* Cl_O in amorphous In-Ga-Zn-O (In:Ga:Zn = 3:2:1), O site with bond lengths of 1.88, 1.89 Å (O–Ga) and 2.25, 2.29 Å (O–In) before defect formation, εF at the CBM, μ = ½E(Cl2) and ½E(O2): DD-PBE0 (remark: a learned potential made the glass; not checked against measurements; one site in one model) formation energy in charge state +1 3.24 eV, formation energy in charge state -1 3.00 eV
* W-substituted IrSi(011) (Si-terminated, one Si → W, site depth 4.5 Å), crystal axes b, a, c in order of increasing length: rev-vdW-DF2 (remark: this method missed its lab check on pure metals; a whole plane shifted sideways, so it may depend on the slab's size) W_Si defect formation energy with chemical potentials from solid W and solid Si 2.10 eV
* single Cu atom on free-standing monolayer 1H-WSe2 with one Se of the top layer substituted by O: RPBE on r2SCAN+rVV10 geometries (remark: not checked against measurements) through-layer migration barrier for an atom landing on the upper face, relative to its landing site 2.75 eV, ΔE‡ for upward passage through the sheet, relative to the landing site on the lower face 2.82 eV
* Si–Ge bond cleavage by aqueous OH⁻ in Si(OSiH3)3-GeH3 (a cluster model of SiGe beneath its native oxide), 3 extra explicit H2O, [etchant] = 1 M, associative pathway: LC-ωPBE-D3(BJ)/SMD//B3LYP-D4 (remark: this method missed its lab check) relative Gibbs energy of the pre-reactive complex (25 °C, separated reactants as zero) 38.3 kJ/mol, Gibbs free energy change at 25 °C from the separated reactants to transition state 1 (Si-O bond-forming step) 52.0 kJ/mol, relative Gibbs energy of intermediate 1 (adduct, 25 °C, separated reactants = 0) 7.9 kJ/mol, free energy of the second transition state (Si–Ge bond breaking) relative to the isolated reactants at 25 °C 27.9 kJ/mol, relative free energy of the bond-cleaved second intermediate bearing a new group on its center (25 °C, sum of isolated reactants set to zero) -17.4 kJ/mol, Gibbs free energy change at 25 °C from the isolated reactants to the third transition state (transfer of hydrogen) -12.6 kJ/mol
* Ga1 N1, O–H defect pair (O_N–H_i), charge 0, Cs symmetry, local vibrational mode: the highest of 4: PBEsol at r2SCAN's lattice ν_harm 1718 cm^-1
* F-doped silicon oxide (SiOF) with 7 at.% F (amorphous Si36F8O68 model), one N2 molecule: transition-state theory on r2SCAN+rVV10 (remark: not checked against measurements; the glass is a bond-switching model; uncertain by an order of magnitude or more; a real film may be far more permeable) log10 of the permeation coefficient in mol/(m·s·Pa) (low-pressure limit, 25 °C, median of 5 cells) -24.4, log10 of the permeation coefficient in mol/(m·s·Pa) (low-pressure limit, 200 °C, median of 5 cells) -20.8, log10 of the permeation coefficient in mol/(m·s·Pa) (low-pressure limit, 400 °C, median of 5 cells) -19.0, log10 of the permeation coefficient in mol/(m·s·Pa) (low-pressure limit, 900 °C, median of 5 cells) -17.0
* borophosphosilicate glass with three B and two P to 14 Si (modelled as Si28B6P4O75), one CO molecule: r2SCAN+rVV10 (remark: not checked against measurements; the glass is a bond-switching model; in some cells what the saddle joins is unconfirmed, or the top is approximate, as no saddle converged) 5-cell median of the bottleneck energy on the easiest permeation path through the glass, relative to the permeant in vacuum 0.69 eV, ZPVE-corrected permeation energy barrier (top of the easiest percolation path through the glass, free gas taken as zero, median over 5 cells) 0.74 eV, energy barrier for diffusion along the easiest path through the glass (highest point minus lowest-energy site, median of 5 supercells) 0.94 eV, ZPVE-corrected diffusion energy barrier (top of the easiest percolation path through the glass, lowest-energy site taken as zero, median over 5 cells) 0.96 eV
* zinc-blende CdS (space group F-43m), C on S's site: HSE06 hybrid DFT nearest-neighbour C–Cd distance, charge state 0 2.25 Å, magnitude of the C displacement from its lattice site for defect charge 0 0.11 Å, nearest-neighbour C–Cd distance, charge state -1 2.19 Å, magnitude of the C displacement from its lattice site for defect charge -1 0.09 Å, nearest-neighbour C–Cd distance, charge state -2 2.15 Å, magnitude of the C displacement from its lattice site for defect charge -2 0.02 Å